Computed values

crystal; symmetry; theory; result
LiCoSi₂O₆; C2/c; DFT-r2SCAN; "modulus of rigidity 90 GPa; Young's modulus E 226 GPa"
Pt₈Pb; I4/mmm; DFT-r2SCAN; "modulus of rigidity 42.5 GPa; Young's modulus E 120 GPa"
CsInSe; Cmcm; DFT-r2SCAN; "calculated density 4.92 g/cm^3; energy relative to competing phases 36 meV atom⁻¹; cohesive energy of the solid 2.84 eV per atom; Fermi-level density of states 0.02 per eV per atom"
ordered Sr₁.₅Ca₀.₅Pt; C2/m; DFT-r2SCAN; bulk modulus K 28 GPa